DFT results

At the PBEsol on rescaled r2SCAN geometries level, cleavage through a sheet of Fe on Mo sites in the (001) plane of MoSi2 (I4/mmm) (C11b structure, 2.44 Fe per nm² or 1 per 4 primitive cells of the plane, neutral cell, cut between atomic planes 1.33 Å apart, with Si outermost on both sides) (remark: not checked against measurements) shows a W_sep(with Fe) − W_sep(pure) per Fe atom for rigid cleavage of -0.81 eV, a rigid-block cohesive strength estimated at the separation of maximum traction in r2SCAN of 33.9 GPa and an estimated change in peak cohesive stress (σ_max − σ_max,pure)/σ_max,pure at the r2SCAN peak-traction opening of -5.3 %.